Calculated properties

We ran rev-vdW-DF2 on Ni(cyclo[CCHCHCHCH]) adsorbed on Si-terminated NiSi2(111) precovered with 15.6 Ni per nm² (1.15 nm² cell) and found that its shortest adsorbate-surface Ni-Ni bond length is 2.38 Å, its d_min(Ni–Si), adsorbate Ni to surface Si is 2.52 Å, its d_min(C–Ni), adsorbate C to surface Ni is 1.91 Å, its maximum C-C bond length within the adsorbate is 1.46 Å and its Ni–C bond length in the adsorbate is 2.09 Å.